Q: What does r2SCAN give for Mg substituting for Ru at the I2 intrinsic stacking fault on (0001) in Ru (No. 194) (remark: this method missed its lab check; the reference site may not be converged)?
A: The Δγ per 1% of sites (dilute random solution estimate) is -28.5 mJ/m².